Calculated properties

| Compound | Symmetry | System | Theory | Remark | Formation energy from the elements [eV/atom] | observed |
|---|---|---|---|---|---|---|
| monoclinic W2Se | C2/m, #12 | - | MACE-MPA-0 (machine-learned potential) | - | 0.14 | - |
| orthorhombic La2HfSn2 | Immm, #71 | - | r2SCAN+D3(BJ)-ATM | - | -0.63 | - |
| trigonal ZrTiVN3 | P-3m1, #164 | P-3m1 ordering, 0% unlike pairs | DFT-PBEsol | - | -1.60 | - |
| monoclinic LuCoF5 | C2/c, #15 | - | DFT-PBEsol | - | -2.98 | - |
| hexagonal TaW3S8 | P-6m2, #187 | - | rev-vdW-DF2 | - | -1.01 | - |
| ScSeS | P-1 | - | DFT-PBEsol | - | -1.56 | - |
| monoclinic Hf4Zr4CN | C2/m, #12 | - | optPBE-vdW | doubtful: it includes the strain energy of another functional's geometry | -0.59 | - |
| hexagonal ordered CsZnAs0.5P0.5 | P-6m2, #187 | - | SevenNet-0 (machine-learned potential) | - | -0.43 | - |
| rhombohedral Ca2LaTaO6 | R-3, #148 | - | SevenNet-l3i5 (machine-learned potential) | - | -3.11 | - |
| tetragonal MnOsSe2 | P-4m2, #115 | - | rev-vdW-DF2 | - | -0.02 | - |
| rhombohedral Sc4Pt2PdNi | R-3m, #166 | - | DFT-r2SCAN | - | -1.04 | - |
| hexagonal AgAl3 | P63/mmc, #194 | - | OFR2 | - | 0.20 | - |
| rhombohedral Pt2Cu3Ga2 | R3m, #160 | - | SOGGA11 | doubtful: it includes the strain energy of another functional's geometry | -0.12 | - |
| monoclinic AuIn | P21/m, #11 | - | DFT (LDA) | doubtful: it includes the strain energy of another functional's geometry | -0.22 | AuIn (phase not stated): formation enthalpy = -10.8 kcal/mol (298.15 K) |
| tetragonal titanium diselenide (TiSe2) | P42/mnm, #136 | - | MS2 | doubtful: it includes the strain energy of another functional's geometry | -1.04 | - |
| tetragonal SrLa2Nb2O9 | I4/mmm, #139 | - | DFT-r2SCAN | - | -3.41 | - |
| trigonal cobalt thiogallate (CoGa2S4) | P-3m1, #164 | - | DFT-HSE06 | doubtful: it includes the strain energy of another functional's geometry | -0.70 | - |
| ZrSn3S5Te3 | P3m1 | - | rev-vdW-DF2 | - | -0.56 | - |
| cubic CaTiPb2O6 | F-43m, #216 | - | MS2 | doubtful: it includes the strain energy of another functional's geometry | -1.95 | - |
| trigonal Ca3Sc3Sn2TaO14 | P321, #150 | - | TPSS | doubtful: it includes the strain energy of another functional's geometry | -2.80 | - |
| 1T-titanium ditelluride | - | - | vdW-DF3-opt1 | - | -0.73 | formation enthalpy = -50.9 kcal/mol |
| Zr6FeGa5 | Immm | - | DFT-r2SCAN | doubtful: it includes the strain energy of another functional's geometry | -0.48 | - |
| monoclinic Al3BN2Sb2 | Pm, #6 | - | BEEF-vdW | doubtful: it includes the strain energy of another functional's geometry | -0.23 | - |
| cubic MoCoSi | F-43m, #216 | - | DFT-r2SCAN | - | -0.16 | - |
| C9H7P3 | P-1 | - | HSE06+D3(BJ) | doubtful: it includes the strain energy of another functional's geometry | 0.32 | - |
| triclinic ordered NiBr0.5Cl1.5 | P-1, #2 | P-1 ordering, 50% unlike pairs | DFT (LDA) | doubtful: it includes the strain energy of another functional's geometry | -0.60 | - |
| TiPt2Se3Te3 | P3m1 | - | mBEEF | doubtful: it includes the strain energy of another functional's geometry | -0.58 | - |
| orthorhombic Cd2HgSeTe2 | Imm2, #44 | - | AM05 | doubtful: it includes the strain energy of another functional's geometry | -0.22 | - |
| tetragonal SrCuMnGe2 | I-4m2, #119 | - | MACE-MPA-0 (machine-learned potential) | - | -0.34 | - |
| Na2SrBe2F8 | R-3m | - | DFT-PBEsol | - | -3.25 | - |
| orthorhombic MnFePt6Ni | Fmm2, #42 | - | DFT-r2SCAN | - | -0.35 | - |
| monoclinic Ag3AlS4 | Pc, #7 | - | r2SCAN-L | doubtful: it includes the strain energy of another functional's geometry | -0.39 | - |